Calculated properties

According to r²SCAN on HSE06 geometries, interstitial F next to interstitial F in wurtzite GaN (P63mc) (charge -1, spin 1/2, about Cs symmetry, nucleus: Ga with 4 N at 1.96 to 1.97 Å, 1.96 Å from the atom with the most spin) (remark: the isotropic part lacks core polarization; in a test radical the isotropic part was over 25% off the all-electron value) has a Fermi contact term for ⁶⁹Ga of -53.3 MHz and a dipolar hyperfine coupling T(⁶⁹Ga) (A∥ = A_iso + 2T) of 0.93 MHz.